Calculated properties

* GaAlSeS (P3m1, #156), (0001) plane strained biaxially by +1.2%: HSE06@PBE theoretical bandgap energy 1.84 eV